Q: What does SevenNet-0+D3(BJ) (machine-learned potential) give for neutral Hf on the Pt site (HfPt) in PtTiHfS6 in P3m1, No. 156 (36-atom supercell, referenced to the pure elements) (remark: doubtful)?
A: The formation enthalpy is -2.91 eV.

Task: estimate the DFT-LDA result for the (100) surface of AgSn in I4/m (15.9 Å film).
Answer: work function Φ 4.40 eV

Task: estimate the HISS result for the NiRu3Y4 (100) surface in I4/mmm, No. 139 (11.9 Å slab).
Answer: calculated VBM–CBM gap 0.00 eV

Q: What does HSE06 hybrid DFT give for neutral Ti on the Al site (TiAl) (next to 2 Co and 6 Ni) in Al4Ni4CoTi in P1, No. 1 (calculated in a cell of 30 atoms)?
A: The density of states within about 0.4 eV of the Fermi energy is 0.343 states/eV per atom.

Task: estimate the HSE06 hybrid DFT result for a (10-10) surface slab of AlZr6As2 (thickness ≈ 13 Å, indices referred to the ordered cell, Sc substituted for the outermost Zr).
Answer: work function Φ 3.05 eV

Q: What does r2SCAN meta-GGA give for B incorporated on the C sublattice (BC) (site 3 of 3) in Mo5Ta3C4N4 in Cm, No. 8 (sublattice concentration 1/8)?
A: The density of states within about 0.4 eV of the Fermi energy is 0.318 states/eV per atom.

Task: estimate the r2SCAN meta-GGA result for S incorporated on the N sublattice (SN) (site 1 of 3) in CrTi4C2N3 in R3m, No. 160 (sublattice concentration 1/12).
Answer: substitutional energy 2.38 eV

Task: estimate the r2SCAN meta-GGA result for the (11-20) surface of YFeGe2 in R-3m (6.0 Å film) (remark: not the ground state).
Answer: density of states within about 0.2 eV of the Fermi energy 0.441 states/eV per atom, spin polarization P close to the Fermi level -0.45 % and maximum site-projected spin moment 2.857 μB

Task: estimate the v2-sregTM result for Sc8C4N in R-3m, No. 166 (remark: doubtful: the average over energy may be far from the value at the Fermi level itself, and can even change the other way).
Answer: density of states within about 0.4 eV of the Fermi energy 0.558 states/eV per atom

Task: estimate the BLYP result for Al2Hf8C3N3 in P-3m1, No. 164.
Answer: density of states within about 0.4 eV of the Fermi energy 0.261 states/eV per atom

Task: estimate the r2SCAN meta-GGA result for neutral Ga on the Ge site (GaGe) in GaGe2Sb in I-42d, No. 122 (calculated in a cell of 32 atoms).
Answer: average outward breathing displacement of the defect's nearest neighbours -0.017 angstrom and maximum displacement of a host atom from its unrelaxed position 0.033 angstrom

Q: What does DFT-LDA give for the (110) surface of YAu4 in C2/m (10.6 Å film)?
A: The calculated VBM–CBM gap is 0.00 eV.

Task: estimate the r2SCAN meta-GGA result for MoW4Ta in P-3m1, No. 164.
Answer: density of states within about 0.2 eV of the Fermi energy 0.344 states/eV per atom

Task: estimate the r²SCAN+rVV10 result for Rh2Cr in I4/mmm, No. 139 (remark: doubtful: it includes the strain energy of another functional's geometry).
Answer: formation enthalpy 0.01 eV per atom

Q: What does DFT (PBEsol) give for CrTa2B6 in P6/mmm, No. 191?
A: The lattice constant a is 3.065 angstrom and the lattice constant c is 9.452 angstrom.

Q: What does r2SCAN meta-GGA give for a neutral Zn vacancy (next to 4 Se) in Cd3Zn2Se4Te in R3m (40-atom cell) (remark: doubtful: the moment doesn't fit the electron count, so bands are partly filled on this k-mesh)?
A: The total spin magnetic moment of the cell is 1.556 μB and the maximum site-projected spin moment is 0.201 μB.

Q: What does DFT (PBEsol) give for the (111) surface of Co3Ni in Pm-3m (6.0 Å film)?
A: The work function Φ is 5.25 eV.

Q: What does r²SCANh give for Cl incorporated on the O sublattice (ClO) (next to 3 Lu) in ScLuY2O6 in P-6m2, No. 187 (sublattice concentration 1/18) (remark: doubtful)?
A: The calculated largest Eg near the Fermi energy is 3.990 eV, the total spin magnetic moment of the cell is 0.000 μB and the maximum site-projected spin moment is 0.029 μB.

Q: What does r2SCAN meta-GGA give for the Hf2La2O5Se2 (101) surface in I4/mmm, No. 139 (8.0 Å slab)?
A: The EA is 1.99 eV.

Q: What does vdW-DF2 give for Ga3Ni2RhZr3 in P-62m, No. 189 (remark: doubtful: it includes the strain energy of another functional's geometry)?
A: The formation enthalpy is -0.53 eV per atom.

Q: What does r2SCAN meta-GGA give for SnAg4Au4 in I4/mmm, No. 139?
A: The density of states within about 0.4 eV of the Fermi energy is 0.269 states/eV per atom.

Q: What does PET-MAD-S 1.6 (machine-learned potential) give for the Zr4Sb2AsP (11-20) surface in P-3m1, No. 164 (7.7 Å slab)?
A: The surface formation energy is 1.53 J m⁻².

Task: estimate the r2SCAN meta-GGA result for Sn incorporated on the As sublattice (SnAs) in CuSrAs in P6_3/mmc, No. 194 (doped with 4.17% tin).
Answer: calculated energy separation between the highest filled and lowest empty states 0.000 eV

Task: estimate the DFT (PBEsol) result for Fe substituting for Cu in Mg3Y3Cu2Zn in P31m (1 in 6).
Answer: density of states within about 0.4 eV of the Fermi energy 0.810 states/eV per atom